DFT results

Calculations on Ag substituting for Cu in Cu2Cr3SbS8 [R-3m] (1 in 4) with PBEsol yield a unit cell dimension a of 6.941 Å, a c-axis lattice parameter of 17.76 Å, an average distance from the impurity site to the 4 nearest atoms of 2.413 Å and a volumetric strain based on volume per atom of 2.130 %. With TM, we obtain for K2CaSn2S4 [C2/m] a theoretical direct band gap of 1.222 eV. With r2SCAN, we obtain for the (001) surface of Sc4FeBi [C2/c] (7.7 Å film) a theoretical band gap of 0.00 eV. Calculations on the (110) surface of Ni4Cu5 [I4/mmm] (10.5 Å film) with HSE06 (remark: doubtful) yield a workfunction of 4.30 eV. With LDA, we obtain for the (001) surface of TiPd4 [I4/m] (5.8 Å film) a density of states within about 0.2 eV of the Fermi energy of 0.699 states/eV per atom. With optB88-vdW, we obtain for neutral H at an interstitial site in Mg4AlSn [P4/mmm] (24-atom cell) a density of states within about 0.4 eV of the Fermi energy of 0.301 states/eV per atom. With HSEsol, we obtain for PtCu6 [R-3] a density of states within about 0.2 eV of the Fermi energy of 0.225 states/eV per atom. Calculations on Ba4SiGeO8 [Pm] with HSE06 yield an E_f of -2.81 eV/atom.